Calculated properties

formula & method & remark & point-defect segregation energy from bulk NiAl (negative if exothermic) [eV] \\
\hline
migration of the nickel vacancy along the Σ3 (112)/[1-10] symmetrical tilt boundary in NiAl with the CsCl structure & r²SCAN & not checked against measurements; may depend on the cell's width & -0.01 \\